DFT results

- NaCaCdBi in F-43m, #216: PBEsol+D3(BJ) ΔHf -0.49 eV atom⁻¹
- BeZn3STe3 in R3m, #160: optB88-vdW ΔHf -0.52 eV atom⁻¹
- RuAgGaAl in F-43m: DFT-LDA ΔHf -0.20 eV atom⁻¹
- HfVAl2 in I4/mmm, #139: PET-MAD-S 1.6 (machine-learned potential) ΔHf -0.31 eV atom⁻¹
- Zn2AlBiO6 in R3, #146: DFT (PBEsol) ΔHf -1.62 eV atom⁻¹
- Ga2S2Se in I4_1md, #109: PET-OMAD-S+D3(BJ) (machine-learned potential) ΔHf -0.67 eV atom⁻¹
- Hf2AlB6 in P6/mmm, #191: LDA+SOC ΔHf -0.69 eV atom⁻¹
- Mg6PdIn2 in P-62m, #189: HSE06 hybrid DFT (remark: doubtful: it includes the strain energy of another functional's geometry) ΔHf -0.31 eV atom⁻¹